Calculated properties

Task: estimate the ωB97M-V/SMD//B3LYP-D4 with 12 explicit outer waters result for [Hf(OH)4(H2O)2](aq) + C5H8O2 ⇌ [Hf(C5H7O2)(OH)3(H2O)](aq) + 2 H2O (ligand, in any protonation state: acetylacetonate) (remark: not checked against measurements, and ωB97M-V/SMD's mean absolute error on binding constants is 1.8 log units).
Answer: log10 of the equilibrium constant at 25 °C 7.2 and standard Gibbs energy of reaction at 25 °C -41.0 kJ/mol

Q: What does r2SCAN-D4/SMD//B3LYP-D4 with no outer waters and a literature proton hydration energy give for the aqueous equilibrium [GeCl2(OH)3]⁻ + Cl⁻ + H⁺ ⇌ [GeCl3(OH)2]⁻ + H2O (remark: not checked against measurements, and ωB97M-V/SMD's mean absolute error on binding constants is 8.1 log units)?
A: The log10 of the equilibrium constant at 25 °C is 3.9.

Q: What does PBE0-D3(BJ)/SMD//B3LYP-D4 with 12 explicit outer waters give for the reaction of [MoO(O2)2(H2O)2] with H2O2 in water to give [MoO(H2O2)(O2)2(H2O)] and H2O (ligand, in any protonation state: peroxide) (remark: not checked against measurements, and ωB97M-V/SMD's mean absolute error on binding constants is 1.8 log units)?
A: The log10 of the equilibrium constant at 25 °C is -1.9.

Task: estimate the ωB97M-V/SMD//B3LYP-D4 with 12 explicit outer waters plus a DLPNO-CCSD(T) correction found without them result for the substitution of C2H4O2 for H2O in aqueous [Zr(OH)2(H2O)6]²⁺ to form [Zr(C2H3O2)(OH)(H2O)6]²⁺ (ligand, in any protonation state: acetate) (remark: not checked against measurements, and ωB97M-V/SMD's mean absolute error on binding constants is 1.8 log units).
Answer: log10 of the equilibrium constant at 25 °C 0.6

Q: What does PBE0-D3(BJ)/SMD//B3LYP-D4 with 12 explicit outer waters give for the aqueous equilibrium [Hf(OH)4(H2O)2] + C2H5NO2 ⇌ [Hf(C2H4NO2)(OH)3(H2O)2] + H2O (ligand, in any protonation state: acetohydroxamate) (remark: not checked against measurements, and ωB97M-V/SMD's mean absolute error on binding constants is 1.8 log units)?
A: The log10 of the equilibrium constant at 25 °C is 7.4.

Q: What does ωB97M-V/SMD//B3LYP-D4 with no outer waters give for the aqueous equilibrium [MoO3(OH)]⁻ + C2H4O3 ⇌ [MoO2(C2H2O3)(OH)(H2O)]⁻ (ligand, in any protonation state: glycolate) (remark: not checked against measurements, and ωB97M-V/SMD's mean absolute error on binding constants is 8.1 log units)?
A: The log10 of the equilibrium constant at 25 °C is 1.7 and the standard Gibbs energy of reaction at 25 °C is -10.0 kJ/mol.

Q: What does DLPNO-CCSD(T)/CBS//B3LYP-D4 plus ωB97M-V/SMD solvation with no outer waters and a literature proton hydration energy give for the aqueous equilibrium [MoO3(OH)]⁻ + Cl⁻ + H⁺ ⇌ [MoO3Cl]⁻ + H2O (remark: not checked against measurements, and ωB97M-V/SMD's mean absolute error on binding constants is 8.1 log units)?
A: The log10 of the equilibrium constant at 25 °C is 9.8.

Task: estimate the ωB97M-V/SMD//B3LYP-D4 with no outer waters result for the aqueous equilibrium [TiO(H2O)5]²⁺ + C2H5NO2 ⇌ [TiO(C2H5NO2)(H2O)4]²⁺ + H2O (ligand, in any protonation state: glycinate) (remark: not checked against measurements, and ωB97M-V/SMD's mean absolute error on binding constants is 8.1 log units).
Answer: log10 of the equilibrium constant at 25 °C 4.3 and standard Gibbs energy of reaction at 25 °C -24.3 kJ/mol

Q: What does LC-ωPBE-D3(BJ)/SMD//B3LYP-D4 with no outer waters give for the aqueous equilibrium [RuO(H2O)5]²⁺ + H2O2 ⇌ [Ru(HO2)(OH)(H2O)4]²⁺ + H2O (ligand, in any protonation state: peroxide) (remark: not checked against measurements, and ωB97M-V/SMD's mean absolute error on binding constants is 8.1 log units)?
A: The log10 of the equilibrium constant at 25 °C is 1.9.

Task: estimate the r2SCAN-D4/SMD//B3LYP-D4 with no outer waters result for the reaction of [Ti(OH)4(H2O)2] with CH4N2O in water to give [TiO(CH4N2O)(OH)2(H2O)2] and H2O (ligand, in any protonation state: urea) (remark: not checked against measurements, and ωB97M-V/SMD's mean absolute error on binding constants is 8.1 log units).
Answer: log10 of the equilibrium constant at 25 °C 0.2

Q: What does ωB97M-V/SMD//B3LYP-D4 with 12 explicit outer waters give for the aqueous-phase conversion of [MoOF(OH)3]⁻ to [MoOF2(OH)2]⁻ by HF with release of H2O (remark: not checked against measurements, and ωB97M-V/SMD's mean absolute error on binding constants is 1.8 log units)?
A: The log10 of the equilibrium constant at 25 °C is 4.8 and the standard Gibbs energy of reaction at 25 °C is -27.5 kJ/mol.

Q: What does PBE0-D3(BJ)/SMD//B3LYP-D4 with 12 explicit outer waters give for the aqueous-phase conversion of [TeO(OH)5]⁻ to [Te(HPO4)(OH)5]⁻ by H3PO4 with release of H2O (ligand, in any protonation state: phosphate) (remark: not checked against measurements, and ωB97M-V/SMD's mean absolute error on binding constants is 1.8 log units)?
A: The log10 of the equilibrium constant at 25 °C is -0.3.

Q: What does ωB97M-V/C-PCM//B3LYP-D4 with no outer waters give for the aqueous equilibrium [TaO(OH)3(H2O)2] + C4H6O5 ⇌ [Ta(C4H4O5)(OH)3(H2O)] + 2 H2O (ligand, in any protonation state: L-malate) (remark: not checked against measurements, and ωB97M-V/SMD's mean absolute error on binding constants is 8.1 log units)?
A: The log10 of the equilibrium constant at 25 °C is 12.5.

Task: estimate the ωB97M-V/C-PCM//B3LYP-D4 with no outer waters result for the aqueous complexation reaction [Hf(OH)6]²⁻ + C6H6O2 = [Hf(C6H4O2)(OH)4]²⁻ + 2 H2O (ligand, in any protonation state: catecholate) (remark: not checked against measurements, and ωB97M-V/SMD's mean absolute error on binding constants is 8.1 log units).
Answer: log10 of the equilibrium constant at 25 °C 13.3

Q: What does ωB97M-V/SMD//B3LYP-D4 with 12 explicit outer waters plus a DLPNO-CCSD(T) correction found without them give for the reaction of [HfF5(OH)]²⁻ with HF in water to give [HfF6]²⁻ and H2O (remark: not checked against measurements, and ωB97M-V/SMD's mean absolute error on binding constants is 1.8 log units)?
A: The log10 of the equilibrium constant at 25 °C is 6.9.

Task: estimate the PBE0-D3(BJ)/SMD//B3LYP-D4 with 12 explicit outer waters result for [Ti(OH)4(H2O)2](aq) + NH2OH ⇌ [Ti(NH2O)(OH)3(H2O)](aq) + 2 H2O (ligand, in any protonation state: hydroxylamine) (remark: not checked against measurements, and ωB97M-V/SMD's mean absolute error on binding constants is 1.8 log units).
Answer: log10 of the equilibrium constant at 25 °C 7.5

Task: estimate the DLPNO-CCSD(T)/CBS//B3LYP-D4 plus ωB97M-V/SMD solvation with no outer waters result for the aqueous equilibrium [SnF4(OH)2]²⁻ + HF ⇌ [SnF5(OH)]²⁻ + H2O (remark: not checked against measurements, and ωB97M-V/SMD's mean absolute error on binding constants is 8.1 log units).
Answer: log10 of the equilibrium constant at 25 °C 8.6

Q: What does ωB97M-V/SMD//B3LYP-D4 with 12 explicit outer waters give for the aqueous-phase conversion of [B(HO2)(OH)3]⁻ to [B(HO2)2(OH)2]⁻ by H2O2 with release of H2O (ligand, in any protonation state: peroxide) (remark: not checked against measurements, and ωB97M-V/SMD's mean absolute error on binding constants is 1.8 log units)?
A: The log10 of the equilibrium constant at 25 °C is 3.4 and the standard Gibbs energy of reaction at 25 °C is -19.6 kJ/mol.

Q: What does LC-ωPBE-D3(BJ)/SMD//B3LYP-D4 with no outer waters and a literature proton hydration energy give for the aqueous equilibrium [NbOCl(OH)3(H2O)]⁻ + Cl⁻ + H⁺ ⇌ [NbOCl2(OH)2(H2O)]⁻ + H2O (remark: not checked against measurements, and ωB97M-V/SMD's mean absolute error on binding constants is 8.1 log units)?
A: The log10 of the equilibrium constant at 25 °C is 9.7.

Task: estimate the PBE0-D3(BJ)/SMD//B3LYP-D4 with no outer waters result for the aqueous equilibrium [Hf(C2O4)(OH)2(H2O)3] + C2H2O4 ⇌ [Hf(C2O4)2(H2O)4] + H2O (ligand, in any protonation state: oxalate) (remark: not checked against measurements, and ωB97M-V/SMD's mean absolute error on binding constants is 8.1 log units).
Answer: log10 of the equilibrium constant at 25 °C 10.2

Q: What does r2SCAN-D4/SMD//B3LYP-D4 with no outer waters give for the aqueous equilibrium [Ta(O2)(OH)3(H2O)2] + H2O2 ⇌ [Ta(O2)2(OH)(H2O)3] + H2O (ligand, in any protonation state: peroxide) (remark: not checked against measurements, and ωB97M-V/SMD's mean absolute error on binding constants is 8.1 log units)?
A: The log10 of the equilibrium constant at 25 °C is 0.7.

Task: estimate the PBE0-D3(BJ)/SMD//B3LYP-D4 with no outer waters result for the aqueous-phase conversion of [SbF3(OH)3]⁻ to [SbF4(OH)2]⁻ by HF with release of H2O (remark: not checked against measurements, and ωB97M-V/SMD's mean absolute error on binding constants is 8.1 log units).
Answer: log10 of the equilibrium constant at 25 °C 5.7

Task: estimate the DLPNO-CCSD(T)/CBS//B3LYP-D4 plus ωB97M-V/SMD solvation with no outer waters result for the reaction of [MoO3(C2H4NO2)(OH)]²⁻ with C2H5NO2 in water to give [MoO3(C2H4NO2)2]²⁻ and H2O (ligand, in any protonation state: glycinate) (remark: not checked against measurements, and ωB97M-V/SMD's mean absolute error on binding constants is 8.1 log units).
Answer: log10 of the equilibrium constant at 25 °C 6.2

Task: estimate the ωB97M-V/C-PCM//B3LYP-D4 with no outer waters and a literature proton hydration energy result for the formation of [Hf(H2NSO3)(OH)3(H2O)2] from [Hf(OH)4(H2O)2], H2NSO3⁻ and H⁺ in aqueous solution with release of H2O (ligand, in any protonation state: sulfamate) (remark: not checked against measurements, and ωB97M-V/SMD's mean absolute error on binding constants is 8.1 log units).
Answer: log10 of the equilibrium constant at 25 °C 6.9